Computed values

CsY(SeO4)2 (P-3m1, No. 164), O vacancy, Wyckoff 2d, x = 1/3, y = 2/3, z = 0.09 | r²SCAN with HSE06 band edges (remark: further charges may be stable; The perfect crystal gains by a distortion that a defect or a carrier set off in another calculation, so it is probably unstable at 0 K, and these numbers are for the undistorted form) | unpaired-electron count n_unp at a net charge of +2: 0.00 | unpaired-electron count n_unp at a net charge of +1: 1 | unpaired-electron count n_unp at a net charge of 0: 0.00
ZnIn2SnP4 (I-42m), Zr on In's site | r²SCAN with HSE06 band edges (remark: further charges may be stable) | unpaired-electron count n_unp at a net charge of +1: 0.00 | unpaired-electron count n_unp at a net charge of 0: 1